aqueous cleavage of the Si-O bond of Si(C2H5)(OH)2-OSiH3 (a cluster model of a low-k film or a silane's monolayer) by acid hydrolysis with H3O⁺, microsolvated by 3 extra waters, 1 mol/L etchant, associative route by B3LYP-D4/C-PCM (remark: this method missed its lab check; probably too high, as the hydronium must stay beside the bond) => free energy difference at 25 °C between the two points that fix the ωB97M-V barrier (upper minus lower) 101.9 kJ/mol
Si–O bond cleavage by aqueous F⁻ in the low-k organosilicate cluster model Si(CH3)2(OH)-OSi(OH)3, adduct-free direct pathway, 1 M etchant, 3 added explicit waters by B3LYP-D4/C-PCM (remark: this method missed its lab check; a lower path may exist) => free energy difference at 25 °C between the two points that fix the ωB97M-V barrier (upper minus lower) 122.6 kJ/mol